First-principles data

TaTiSiC3 in P3m1; DFT-HSE06; bulk modulus K: 203 GPa
Sc$_6$Tl$_2$InS$_3$ in C2/m; DFT-PBEsol; bulk modulus K: 82 GPa
ScIn$_2$AlN$_4$ in R$\bar{3}$m; PET-MAD-S 1.6 (machine-learned potential); bulk modulus K: 214 GPa
MgBeZn$_2$Te$_4$ in P3m1; SevenNet-0 (machine-learned potential); bulk modulus K: 45 GPa
WRuIr$_2$ in Ama2; SevenNet-l3i5 (machine-learned potential); bulk modulus K: 349 GPa
NaAlS$_2$ in C2/c; DFT-PBEsol; bulk modulus K: 24 GPa
Zr$_4$TiIn in P4/mmm; DFT-HSE06; bulk modulus K: 96 GPa
Ti$_2$MoAlN$_2$ in Imm2; PET-MAD-S 1.6 (machine-learned potential); bulk modulus K: 203 GPa
Cs$_3$Li$_2$Br$_5$ in Imm2; DFT-PBEsol; bulk modulus K: 16 GPa
La$_6$LuScO$_2$ in Fm$\bar{3}$m; DFT-PBEsol; bulk modulus K: 61 GPa
CoPt$_3$Si$_8$ in Cmmm; DFT-PBEsol; bulk modulus K: 174 GPa
SrEuIr$_4$Ge$_4$ in Cmmm; DFT-PBEsol; bulk modulus K: 124 GPa
SnGeSi$_6$ in P$\bar{4}$2m; DFT-r2SCAN; bulk modulus K: 84 GPa
WPtRh in I4mm; MACE-MPA-0 (machine-learned potential); bulk modulus K: 271 GPa
Fr2RbH3 in I4/mmm; PET-MAD-S 1.6 (machine-learned potential); bulk modulus K: 13 GPa
YScIn$_2$N$_4$ in P2/m; DFT-PBEsol; bulk modulus K: 183 GPa